tetragonal ruthenium sesquisilicide in P-4c2 was studied in r2SCAN shifted to the HSE06 gap, where its refractive index at 589 nm (across c) equals 5.32 and its refractive index at 589 nm (along c) equals 5.65.

Within r2SCAN+U+rVV10 shifted to the HSE06 gap, Ti3BrCl7 in P1 is found to have a refractive index at 589 nm (at 19° from b) of 1.08, a refractive index at 589 nm (at 48° from c) of 1.84 and a refractive index at 589 nm (at 5° from a) of 1.98.